First-principles data

HSE06 hybrid DFT predicts that a (101) slab of tetragonal Co<sub>5</sub>Si in #123 (7.4-Å-thick slab) has an electronic density of states near the Fermi level (within about 0.2 eV) of 0.247 states/eV per atom, a near-E<sub>F</sub> spin polarization of 7.02 % and a max. atomic spin moment m<sub>s</sub> of 2.162 Bohr magnetons.

optB86b-vdW predicts that cubic TiMoCoAl in #216 has an electronic density of states near the Fermi level (within about 0.4 eV) of 1.203 states/eV per atom, a near-E<sub>F</sub> spin polarization of -1.78 % and a max. atomic spin moment m<sub>s</sub> of 1.273 Bohr magnetons.

SevenNet-0 (machine-learned potential) predicts that a substitutional La impurity at the Y site (LaY) (site 3 of 3) in trigonal ordered Mg<sub>0.5</sub>Zn<sub>1.5</sub>Y in #164 (substituted fraction x = 1/12) has a substitution energy E<sub>sub</sub> of 0.14 eV.

DFT (PBEsol) gives a (111) slab of cubic K<sub>2</sub>NiF<sub>6</sub> in #225 (14.0-Å-thick slab) an electron affinity of 5.72 eV.

HSE06 hybrid DFT gives a (010) slab of monoclinic TaTe<sub>2</sub>Br<sub>2</sub> in #12 (12.5-Å-thick slab) a theoretical band gap of 0.00 eV.

r2SCAN meta-GGA predicts that a (110) slab of tetragonal NbPd in #123 (11.8-Å-thick slab) has a theoretical band gap of 0.00 eV.

HSE06 hybrid DFT predicts that a (100) slab of tetragonal SrMnPdAs<sub>2</sub> in #119 (4.2-Å-thick slab) has an electronic density of states near the Fermi level (within about 0.2 eV) of 0.298 states/eV per atom, a near-E<sub>F</sub> spin polarization of -27.02 % and a max. atomic spin moment m<sub>s</sub> of 4.031 Bohr magnetons.

r2SCAN meta-GGA gives a slab model of the (100) surface of Ta<sub>4</sub>Rh<sub>5</sub> (slab thickness ca. 8 Å, Miller indices {110} in the underlying cubic lattice, Co substitution at the outermost Rh positions) (remark: doubtful: this method may have relaxed the cell to another structure than the given one) an electronic density of states near the Fermi level (within about 0.2 eV) of 0.760 states/eV per atom.

DFT (PBEsol) gives tetragonal Mn<sub>2</sub>VGeN in #140 a volume of 10.8 Å^3/atom.

r2SCAN meta-GGA gives a neutral Au vacancy in Pt5Au4 in I4/mmm (27-atom cell) an electronic density of states near the Fermi level (within about 0.4 eV) of 0.966 states/eV per atom.

HSE06 hybrid DFT gives a (110) slab of orthorhombic SrWO<sub>4</sub> in #36 (7.5-Å-thick slab) an ionization energy of 6.85 eV.

optB88-vdW gives an isolated sheet of monoclinic InRhF<sub>6</sub> in #12 (2 monolayers) an ionization energy of 7.57 eV.